Within HSE06, BaCuCrF<sub>7</sub> in Cc, No. 9 is found to have a maximum absolute local magnetic moment on Cr (atomic-sphere integration) of 2.39 μB and a maximum absolute local magnetic moment on Cu (atomic-sphere integration) of 0.81 μB.